We ran PET-MAD on Hf2V3Os (P63/mmc) (temperature: 1600) and found that its mean CLTE, 300 K to 1600 K (MD, universal potential) is 8.1 10⁻⁶/K and its largest minus smallest linear CTE along the crystallographic axes (300 to 1600 K, molecular dynamics with a foundation potential) is 15.5 10⁻⁶/K.
When Al4CO4 (aluminium tetraoxycarbide) (Cmc21) (temperature: 1600) is calculated with PET-MAD, the mean CLTE, 300 K to 1600 K (MD, universal potential) is 5.4 10⁻⁶/K and the largest minus smallest linear CTE along the crystallographic axes (300 to 1600 K, molecular dynamics with a foundation potential) is 2.9 10⁻⁶/K.